r2SCAN+rVV10 run on TiCl4 on amorphous HfO2 with 6.7 OH/nm², adsorbed as the whole molecule, 0.84 per square nanometre (remark: one small patch, and a learned potential made the glass; a bond of the surface opens) finished: net Bader charge of the adsorbate = -0.45 e, adsorption-induced vacuum level shift = 1.45 eV
RPBE ΔSCF on r2SCAN+rVV10 geometries run on clean RuAl(110) surface, Cl atom (in Cl3OW; bonded to W, and to Ru of the surface) of reacted WOCl4 (split into Cl3OW (on Al and Ru) and Cl (on Al and Ru)), surface coverage 1.00 nm⁻² (remark: not checked against measurements; other products may be lower) finished: Cl 2p3/2 core-electron binding energy shift (ΔCEBE) relative to Cl bound to W in an isolated WOCl4 molecule once the adsorbate-free substrate's work function is added = -2.15 eV
HSE06 on r2SCAN geometries run on low-density non-crystalline InGaZnO4 (mass density 5.24 g/cm³), O atom (bonded to 1 Ga and 3 Zn; 3.20 Å from the defect) at an O vacancy (charge 0; the missing O was bonded to 1 Ga and 2 Zn; nearest metals Zn at 1.4 Å, Zn at 1.6 Å, Ga at 1.6 Å, Zn at 3.5 Å and Ga at 3.6 Å) (remark: such values missed their lab check; a learned potential made the glass) finished: NQCC C_Q for ¹⁷O = -1.92 MHz
optB88-vdW on rev-vdW-DF2 geometries run on bare Ru(0001), ordered monolayer of the carboxylic acid C3H6O2 (R-COOH → RCOO* + ½ H2, R = ethyl), 3.97 molecules per nm², 1 per cell (remark: this kind of calculation missed its lab check; such changes were mostly too negative; noisy by about 0.05 eV) finished: work function shift relative to the uncoated surface = -1.60 eV
a collision-limit estimate on ωB97M-V//PBE0-D3(BJ) run on gas-phase reaction TaCl3(OiPr)2 → TaCl3(OiPr) + OiPr (remark: not checked against measurements) finished: common logarithm of an upper bound on the high-pressure-limit rate constant in s⁻¹ at 200 °C = -24.3, common logarithm of an upper bound on the high-pressure-limit rate constant in s⁻¹ at 300 °C = -16.5, common logarithm of an upper bound on the high-pressure-limit rate constant in s⁻¹ at 400 °C = -10.9
transition-state theory on r2SCAN+rVV10 run on amorphous SiC:H with a hydrogen content of 42 at.% (simulation cell Si40C44H60), reaction Si-C + H2O → Si-OH + H-C of one molecule with one Si-C bond, at one typical 1.9 Å bond of the attacked SiC4 unit, leaving-group C attached to 2 H and 2 Si, its other bonds at 106°, 108° and 109° to this one (remark: not checked against measurements; the glass is a bond-switching model; no tunnelling or back reaction) finished: log₁₀(k_0/s⁻¹) at 900 °C, with the zero-point term absorbed into the prefactor k_0 = 12.6
r2SCAN+rVV10 run on supported Sb_3 cluster on a single layer of MoS2, most stable three-dimensional or standing geometry finished: minimum intra-cluster Sb-Sb bond length = 2.64 angstrom, shortest bond length to surface S = 2.55 angstrom, cluster charge by Bader (QTAIM) partitioning = 0.30 e, Hirshfeld-partitioned net spin moment on the supported cluster = 0.7 Bohr magnetons, E_adh, frozen free-cluster reference (positive = bound) = 0.72 eV
ωB97M-V//ωB97X-D3(BJ) run on gas-phase reaction Hf(MeCp)2(CH3)2 + SiH3OH → Hf(OSiH3)(MeCp)(CH3)2 + MeCpH, second reactant: a molecular model of a lone silanol, in its smallest model; surface modeled: silica; MeCpH: 1-methylcyclopentadiene (remark: not checked against measurements; part of the path wasn't followed, so the barrier may be higher) finished: H(TS) − H(separated reactants) at 298 K on the singlet (S = 0) surface = 63.2 kJ mol⁻¹
DD-RSH-CAM run on 3C-SiC in F-43m, Cu on C's site (remark: less sure for a partly filled d or f shell; a lower state may be missing; this method missed its lab check) finished: (2+/+) defect level above the top of the valence band = 1.58 eV, (2+/+) defect level below the bottom of the conduction band = 0.87 eV, (+/0) defect level above the top of the valence band = 1.95 eV, (+/0) defect level below the bottom of the conduction band = 0.49 eV
PBEsol + Boltzmann transport with a constant mean free path run on 1T-TiSe2, cell and coordinates from the r²SCAN meta-GGA (remark: the same calculation in r2SCAN missed its lab check; without dispersion, so weakly bound layers or chains may lie too far apart; it has a gap, or nearly one, in some functional, so may be no metal; the lattice has imaginary phonons at 295 K in one or more functionals; the mean Hall coefficient's sign depends on the scattering that is assumed; so anisotropic that a polycrystal's value can lie far from the mean) finished: ordinary R_H (B ∥ a, B → 0, 295 K) = -58.3 ×10⁻¹⁰ m³/C, low-field ordinary R_H (295 K, H ∥ c) = 10.8 ×10⁻¹⁰ m³/C, orientationally averaged weak-field ordinary Hall coefficient at 295 K = -35.3 ×10⁻¹⁰ m³/C
rev-vdW-DF2 run on 1H-TaS2 monolayer, free-standing, with one top-side S point vacancy and one Cr atom, at its adsorption site for approach from above (remark: the spin state depends on the k-mesh) finished: Hirshfeld spin moment of Cr = 3.28 Bohr magnetons, net spin magnetization = 2.89 Bohr magnetons
rev-vdW-DF2 run on a 4-layer stack of GaS in AbbA BccB CaaC AbbA stacking, sites lettered from the bottom, anions in capitals (remark: not checked against measurements) finished: VBM energy with the top-side vacuum level set to zero = -5.941 eV, vacuum-aligned CBM (top-side vacuum reference) = -4.198 eV
rev-vdW-DF2 run on SiHCl2 adsorbed on Mo(111) (remark: some starts fell apart, so it may be short-lived) finished: net Bader charge of the adsorbate = -0.61 e, adsorption-induced work function change at a coverage of one adsorbate per 1.2 nm² = 0.10 eV, top harmonic vibrational frequency of the adsorbed species = 1588 cm-1
transition-state theory on HSE06-D3(BJ) on r2SCAN+rVV10 geometries run on one Ne atom on free-standing pristine graphene (remark: not checked against measurements; bonds of the sheet break open; rough, by a factor of ten or more; no tunnelling) finished: log10(rate/s⁻¹) for single-pore barrier crossing from the gas (p = 1 bar, T = 25 °C) = -270.0, log10(rate/s⁻¹) for single-pore barrier crossing from the gas (p = 1 bar, T = 400 °C) = -116.3
HSE06 on r2SCAN+rVV10 geometries run on monolayer H-MoSTe (Te-Mo-S from bottom to top) on monolayer MoSe2 with AbA BaB stacking, site order bottom to top, uppercase = anion, coherently strained layers (remark: not checked against measurements) finished: VBM at Γ relative to the vacuum level above = -6.368 eV, VBM weight on layer 1 from the bottom = 2 %, VBM weight on layer 2 from the bottom = 98 %, CBM energy at the K point referenced to the top-surface vacuum level = -5.421 eV, wavefunction weight on layer 1 from the bottom at the conduction band edge E_c = 100 %, wavefunction weight on layer 2 from the bottom at the conduction band edge E_c = 0.00 %
r2SCAN+rVV10 run on Si(111), with one H on each top Si atom, etch step (*Si)2SiF2 + HF(g) + NH3(g) → (*Si)SiF3 + *SiH + NH3(g) (HF breaking the Si-Si back bond, with NH3 as the proton's relay; once the site has reacted with 1 HF), 1.15 nm² cell (remark: not checked against measurements) finished: total co-adsorption energy of the two molecules in the initial state, negative for binding = -0.97 eV, reaction energy ΔE = E(separated products) − E(separated reactants) = -1.24 eV, reaction energy from the separated reactants to the adsorbed products, before desorption = -1.46 eV, product desorption energy = 0.22 eV
r²SCAN run on cubic Ge in Fd-3m, no. 227, under uniaxial tension along [110], all other stress components relaxed finished: dilatation at 15% applied strain in tension = 8.0 %, dilatation at 17.5% applied strain in tension = 8.8 %, dilatation at 20% applied strain in tension = 8.7 %, dilatation at 22.5% applied strain in tension = 8.5 %, dilatation at 25% applied strain in tension = 8.0 %, dilatation at 27.5% applied strain in tension = 6.8 %
ωB97M-V//ωB97X-D3(BJ) run on the gas-phase dissociation Mo(NMe2)3⁺ → Mo(NMe2)2⁺ + NMe2 (remark: not checked against measurements; a ground state's spin is unsure) finished: 0 K dissociation energy = 3.23 eV
DD-PBE0 on HSE06 geometries run on α-quartz SiO2, nitrogen atom occupying an oxygen lattice site complexed with a hydrogen interstitial defect, charge +1, spin 1/2, about C1 symmetry, nucleus: O with 2 Si at 1.59 to 1.63 Å, 2.62 Å from the atom with the most spin finished: ¹⁷O isotropic hyperfine coupling constant = -6.45 MHz, A_dip(¹⁷O) (A∥ = A_iso + 2A_dip) = -3.26 MHz, C_Q(¹⁷O) = -5.28 MHz, spin-up minus spin-down electron count in the atom's Voronoi cell = 0.015 electrons
harmonic transition-state theory on r2SCAN+rVV10//rev-vdW-DF2 run on elementary step SiHOCH(CH2N(CH3)2)(CH3)* → SiH* + dmap* over Ni(111), dmap: 1-dimethylamino-2-propoxide (remark: the same calculation in rev-vdW-DF2 missed its lab check on barriers) finished: log10 of the forward rate constant in s⁻¹ at 200 °C = 3.8, log10 of the forward rate constant in s⁻¹ at 300 °C = 5.4, log10 of the forward rate constant in s⁻¹ at 400 °C = 6.6, log10 of the site-normalized backward rate constant in s⁻¹ at unit coverages, 300 °C = 5.5
HSE run on rhombohedral YOF, hydrogen atom occupying an oxygen lattice site (remark: the carriers may be the host's own; the host's gap may be too narrow; this method missed its lab check) finished: (+/-) defect level above the top of the valence band = 5.65 eV, (+/-) defect level below the bottom of the conduction band = 0.98 eV
LAK on r2SCAN geometries run on amorphous 2:1:2 indium-gallium-zinc oxide, 91 O atoms, quenched, defect-free, sample ID 2 (remark: such values missed their lab check; a learned potential made the glass) finished: overall mean magnitude of the ¹⁷O NMR quadrupolar coupling C_Q = 2.86 MHz, mean abs(C_Q) of ¹⁷O (29 sites, O–metal CN = 3) = 4.26 MHz, mean abs(C_Q) of ¹⁷O (61 sites, O–metal CN = 4) = 2.21 MHz
RPBE run on MeOH adsorbed on TiN(111), with a full layer of O in the places of the next N, coverage 1.08 per nm², intact (remark: not checked against measurements; the slab relaxes otherwise than in r2SCAN+rVV10; an idealized termination) finished: adsorption energy, negative when adsorption is favourable = -0.14 eV
GGA-PBEsol run on a 5-atom Co cluster on Ti(0001), lowest heaped or upright form (remark: includes a change of the slab's own moment; the program warned about an electronic state; the slab's magnetism may be an artefact) finished: minimum intra-cluster Co-Co bond length = 2.23 angstrom, shortest bond length to surface Ti = 2.22 angstrom, Hirshfeld-partitioned net spin moment on the supported cluster = 3.3 Bohr magnetons, E_adh, frozen free-cluster reference (positive = bound) = 15.28 eV
rev-vdW-DF2 run on reaction C6H6* → cyclo[CCHCHCHCHCH]* + H* on Al-terminated γ-TiAl(110) (remark: not checked against measurements) finished: energy of reaction with all species adsorbed separately = 0.20 eV
DD-PBE0 run on H_i defect in amorphous In-Ga-Zn oxide, cation ratio In:Ga:Zn = 1:4:1, number of atoms: 174, sample index: 1 (remark: a learned potential made the glass; the activation energy is too high, to judge by measurements) finished: long-range migration barrier from the lowest-energy site, charge state +1 = 1.37 eV
r²SCAN run on interstitial O2 molecule in amorphous In-Ga-Zn oxide (In:Ga:Zn = 2:1:1), charge 0, as a triplet O2 molecule, with O bonded to no metal, and O bonded to Zn at 2.38 Å, In at 2.63 Å (remark: a learned potential made the glass) finished: oxygen–oxygen bond length = 1.214 angstrom, highest harmonic LVM wavenumber of the defect in a rigid host = 1495 cm-1, average Bader effective charge of the O in question = -0.08 e
transition-state theory on r2SCAN+rVV10 run on a-SiOₓ (x = 1.5, Si44O66 model), reaction Si-O + H2O → Si-OH + H-O of one molecule with one Si-O bond, attack at the Si of one SiO4 unit, 1.63 Å bond picked for low final-state energy, leaving O shared by 2 Si with a bridging angle of 153° (remark: not checked against measurements; the glass is a bond-switching model; no tunnelling or back reaction) finished: log₁₀(k_0/s⁻¹) at 900 °C, with the zero-point term absorbed into the prefactor k_0 = 12.5
r2SCAN+rVV10 run on C2H6 adsorbed on an isolated graphene sheet, adsorbed as the whole molecule, 0.77 per square nanometre finished: adsorption energy, negative when adsorption is favourable = -0.20 eV
r2SCAN+rVV10//rev-vdW-DF2 run on NO adsorbed on Al/Ir-terminated IrAl(110), periodic surface cell of 1.02 square nanometres (remark: not checked against measurements; may be too high, as it was run without spin) finished: E_ads per adsorbate at 1.0 nm⁻² (average, negative = bound) = -2.02 eV, E_ads per adsorbate at 3.9 nm⁻² (average, negative = bound) = -1.91 eV, E_ads per adsorbate at 5.9 nm⁻² (average, negative = bound) = -1.82 eV, E_ads per adsorbate at 7.8 nm⁻² (average, negative = bound) = -1.78 eV, E_ads per adsorbate at 11.7 nm⁻² (average, negative = bound) = -1.42 eV
PBEsol ΔSCF on HSE06 geometries run on Si4O5N2/Si(001) stack, O atom (bonded to 2 Si at 1.62 to 1.64 Å with an angle of 123°; 0.4 Å from the defect's centre; 1.4 Å into the amorphous Si4O5N2 from the interface) at an N vacancy (charge 0; spin moment 1 μB; 1.0 Å into the amorphous Si4O5N2 from the interface) in a stack (remark: atoms' shifts narrowly missed their lab check; one small model of the interface; atoms move off their sites) finished: O 1s chemical shift due to initial-state effects, relative to the same atom in the defect-free system = 0.09 eV, final-state contribution to the O 1s core-level shift relative to the same atom without the defect = 0.76 eV
ωB97M-V//ωB97X-D3(BJ) run on gas-phase dissociation ZnMe2(NCMe)⁺ → ZnMe2⁺ + MeCN, NCMe: acetonitrile (remark: not checked against measurements) finished: 0 K dissociation energy = 1.63 eV